Within r²SCAN+rVV10 with HSE06 band edges, P-4m2 AlGaAs2(100) [zincblende (110)] on Fdd2 Au2O3(110) (remark: this method missed its lab check) is found to have a conduction band offset Ec(AlGaAs2) − Ec(Au2O3) of 0.11 eV. Within r²SCAN+rVV10 with HSE06 band edges, cubic MgSe2(100) on a tetragonal Bi2O2Se(101) substrate is found to have a conduction band offset Ec(MgSe2) − Ec(Bi2O2Se) of 0.71 eV.